First-principles data

Crystal & Symmetry & Case & Functional & Remark & Result \\
\hline
AuGeAs$_{2}$ & C2/m, monoclinic & +0.75% (010) biaxial strain & optB88-vdW & - & DOS within ~0.2 eV of E$_{F}$ 0.373 states/eV per atom; avg. Fermi velocity v$_{F}$ 8.505 10⁵ m/s \\
LiK$_{2}$Sb & R3m, rhombohedral & - & r²SCAN+D3(BJ) & - & theoretical E$_{g}$ 1.1 eV \\
Mo$_{5}$V$_{3}$ & P4/mmm, tetragonal & at 12 GPa & r2SCAN meta-GGA & - & (V − V$_{0}$)/V$_{0}$ -4.368 % \\
InKS$_{2}$ & R3m, rhombohedral & - & DFT (PBEsol) & - & C$_{33}$ 90.30 GPa; C$_{44}$ 22.38 GPa; Poisson's ratio ν$_{H}$ in the Hill approximation 0.276; longitudinal wave speed c$_{L}$ in a polycrystal 4.612 km/s; S-wave velocity of the polycrystalline material 2.565 km/s; elastic Debye temperature θ$_{D}$ 296.7 K \\
Zn$_{2}$AgCa & R$\bar{3}$m, rhombohedral & - & HISS+SOC & - & DOS within ~0.2 eV of E$_{F}$ 0.339 states/eV per atom; avg. Fermi velocity v$_{F}$ 10.46 10⁵ m/s \\
Ta$_{2}$CB & P$\bar{6}$m2, hexagonal & - & DFT (PBEsol) & - & ρ$_{0λ}$ within the basal plane 27.75 10⁻¹⁶ Ω m²; bulk resistivity × MFP, c direction 10.16 10⁻¹⁶ Ω m² \\
In$_{2}$CaSe$_{4}$ & Fd$\bar{3}$m, cubic & - & PET-OMat-S (machine-learned potential) & - & bulk modulus B 46 GPa \\
Pd3TeS3Se2 & Cm & - & r²SCAN+D3(BJ) & without LO-TO splitting & highest optical phonon frequency at Γ 280 cm-1 \\
Zr$_{2}$HfLu & Cmmm, orthorhombic & - & HSE06 hybrid DFT & - & DOS within ~0.2 eV of E$_{F}$ 1.123 states/eV per atom; avg. Fermi velocity v$_{F}$ 4.060 10⁵ m/s \\
InNb$_{3}$ & Pm$\bar{3}$n, cubic & - & HSE06 hybrid DFT & - & ΔE$_{f}$ 0.0 eV/atom \\
ordered Sn$_{0.1}$Ge$_{0.3}$Si$_{0.6}$ & Imm2, orthorhombic & +1.5% (100) biaxial strain & r²SCAN+rVV10 & - & energy relative to the unstrained structure 5.815 meV atom⁻¹; average in-plane stress (tensile positive) 2.770 GPa \\
Rb4HICl2 & Cmmm & - & r2SCAN meta-GGA & - & mean separation ⟨d⟩ between iodine and its 6 closest neighbors 3.563 Å \\